Simulation summary

PBE+D4 predicts that a neutral indium vacancy in a sheet of ordered In$_{0.5}$Ga$_{0.5}$Te (36-atom supercell, elemental reference states) (remark: doubtful: it includes the strain energy of another functional's geometry) has a formation enthalpy of 2.5 eV.
PET-MAD-S 1.6 (machine-learned potential) gives a neutral molybdenum vacancy in ordered W$_{0.5}$Mo$_{0.5}$Te$_2$ (space group Pmma) (24-atom supercell, elemental reference states) (remark: doubtful: it includes the strain energy of another functional's geometry) a formation enthalpy of 2.7 eV.